Calculations on orthorhombic TaW₃Mo₄ [Pmmm] with HSE12s yield a density of states within about 0.2 eV of the Fermi energy of 0.432 states/eV per atom, a G_VRH of 151.8 GPa, a VRH-averaged elastic modulus E of 390.0 GPa, a Poisson's ratio (Hill) of 0.284, a longitudinal acoustic velocity (polycrystalline average) of 5.856 km s⁻¹ and a polycrystalline transverse sound velocity of 3.215 km s⁻¹. With HSE06 hybrid DFT, we obtain for orthorhombic BaAgSnSb [Cmcm] (on the lattice of BaCuSnSb) a density of states within about 0.2 eV of the Fermi energy of 0.296 states/eV per atom. Calculations on HfTiGe [Ima2] with DFT-LDA yield an E_f of -0.7 eV atom⁻¹. Calculations on cubic Na₃AsS₄ [I-43m] with M05-2X yield a calculated band-gap energy of 5.5 eV. Calculations on tetragonal ordered Pt₂Ge₀.₅Si₀.₅ [P4/mmm] with PET-OMat-S (machine-learned potential) yield an E_f of -0.6 eV atom⁻¹. Calculations on cubic ordered RbMg₀.₅Cd₀.₅F₃ [Fm-3m] (+2.25% biaxial strain in the (001) plane) with HSE06 hybrid DFT yield a calculated band-gap energy of 7.2 eV. With DFT (PBEsol), we obtain for hexagonal CoBi [P6₃/mmc] (on the lattice of CoSb) a magnetization M of 0.0 μB/atom. With HSE12s, we obtain for LiMoOsAl [F-43m] a calculated band-gap energy of 0.0 eV. Calculations on orthorhombic Ga₅N₂P₂As [Imm2] with MACE-MPA-0 (machine-learned potential) yield a cell volume per atom of 17 Å^3/atom. Calculations on tetragonal RuRh₃Pt₄ [P4/mmm] with AM05 yield an E_f of 0.1 eV atom⁻¹. With PET-OMat-S (machine-learned potential), we obtain for Li2HgCl3I [P1] a cell volume per atom of 29 Å^3/atom. With SevenNet-l3i5 (machine-learned potential), we obtain for tetragonal Ge₂Si [I4/mcm] a cell volume per atom of 18 Å^3/atom.